First-principles data

braggite (PdPt3S4), (101) slab | DFT-r2SCAN | surface formation energy: 1.05 J/m^2
CaSiTeO6 [#149], temperature: 300 | Boltzmann equation in PET-MAD, on a structure that the potential relaxed and DFT didn't | average lattice thermal conductivity at 300 K from the Boltzmann transport equation with a machine-learned potential: 14.02 W/m-K | maximum directional lattice thermal conductivity κ_lat at T = 300 K (BTE with MLIP force constants): 17.65 W/m-K | smallest principal value of the MLIP-based BTE lattice thermal conductivity tensor at 300 K: 6.78 W/m-K | ratio of maximum to minimum directional lattice thermal conductivity at 300 K from the Boltzmann transport equation with a machine learning interatomic potential: 2.60 | Tr(κ_L)/3 of the isotope-pure crystal at 300 K from the phonon Boltzmann equation with an ML interatomic potential: 14.36 W/m-K | MLIP-BTE average phonon linewidth normalized by frequency at 300 K: 0.83 %
Ca2Cu2OI5 [C2/m] | r2SCAN+rVV10 | average volume per atom: 29.9 Å³ per atom
K3NaGa4O8 [Pca21] | a learned potential, harmonic, on a structure that the potential relaxed and DFT didn't | minimum optical mode frequency at Γ from a machine-learning force field (MLFF, imaginary modes negative): 46 cm⁻¹ | highest zone-centre mode wavenumber from an ML force field neglecting LO/TO splitting: 809 cm⁻¹ | MLIP-predicted frequency of the softest cell-doubling mode (negative for an unstable mode): 35 cm⁻¹ | largest imaginary phonon frequency from a machine-learning potential (given as negative, 0 if none): 0 cm⁻¹ | upper limit of the phonon spectrum predicted by an ML potential: 809 cm⁻¹ | ⟨ω_ph⟩ (ML potential): 323 cm⁻¹
Ti3Sn7O20 [#65] | DFT-r2SCAN | formation energy: -2.28 eV/atom
Ni2HfTe2 [#62] | DFT-r2SCAN (remark: the magnetic order is undecided) | maximum on-site magnetic moment: 0.20 Bohr magnetons | μ_0M_s: 0.00 T | abs(P(E_F)): 0.00 % | E(lowest non-FM order) − E(FM): -3 meV per magnetic atom
KCoMn2O6 [#12] | r2SCAN+U | shear modulus μ: 39 GPa | elastic modulus: 99 GPa
TlTa3O8F2 [#65] | a calculation of effective masses (r2SCAN on HSE06's structure, without spin-orbit coupling) | separation ΔE between the top valence band and the next lower band at the hole band edge: 0.02 eV